DFT results

| Formula | Space group | Theory | Remark | Formation energy [eV/atom] |
|---|---|---|---|---|
| KAuSi2 | P4/mmm | SevenNet-0 (machine-learned potential) | - | 0.49 |
| CaCdAl4 | F-43m, No. 216 | hybrid DFT (HSE06) | doubtful: it includes the strain energy of another functional's geometry | -0.05 |
| In2Al2AsP3 | P3m1, No. 156 | rSCAN | doubtful: it includes the strain energy of another functional's geometry | -0.52 |
| Na2LiIrBr6 | P-3m1, No. 164 | DFT (PBEsol) | - | -1.11 |
| Ti2TaAl | Fm-3m, No. 225 | hybrid DFT (HSE06) | doubtful: it includes the strain energy of another functional's geometry | -0.16 |
| Y2PdAg | Fm-3m, No. 225 | hybrid DFT (HSE06) | doubtful: it includes the strain energy of another functional's geometry | -0.68 |
| MgZn5CdSe7 | Cm, No. 8 | DFT (LDA) | - | -0.65 |
| YHfPt4Zn2 | P-6m2, No. 187 | BEEF-vdW | - | -0.89 |
| YSc5Al4 | P4/mmm, No. 123 | r2SCAN+D3(BJ)-ATM | - | -0.39 |
| HfTe3 | P21/m, No. 11 | rVV10 | - | -0.56 |
| ZrCdIn2 | P4/mmm, No. 123 | RPA@r2SCAN | - | -0.30 |
| ordered Mg0.2Hg0.8Te | R3m, No. 160 | MS1 | - | -0.38 |
| In2Ga4AlP7 | Imm2, No. 44 | PET-MAD-S 1.6 (machine-learned potential) | - | -0.49 |
| InGa3AsN3 | Pm, No. 6 | DFT (r2SCAN) | - | -0.29 |
| Na2AlGaTe4 | I-42m, No. 121 | SevenNet-l3i5+D3(BJ) (machine-learned potential) | - | -0.65 |
| CaCd2GeSi | I4mm, No. 107 | MACE-MPA-0 (machine-learned potential) | - | -0.21 |
| Mo4ZnGaC2 | P-6m2, No. 187 | DFT (LDA) | - | -0.15 |
| CsSrP | P4/nmm, No. 129 | SCAN+rVV10 | - | -0.91 |
| TaCo3 | I4/mmm, No. 139 | r2SCAN+rVV10 | - | -0.05 |
| Ba2SrMn2O8 | R-3m, No. 166 | DFT (r2SCAN) | - | -2.55 |
| ordered Cs0.5Rb0.5H | R3m, No. 160 | PBEsol+D4 | - | -0.25 |
| RhAl3 | P4/nmm, No. 129 | hybrid DFT (HSE06) | doubtful: it includes the strain energy of another functional's geometry | -0.63 |
| GeAlSbSe | P3m1, No. 156 | BEEF-vdW | - | -0.32 |
| MgAlGaSnAs4 | I-4, No. 82 | DFT (r2SCAN) | - | -0.46 |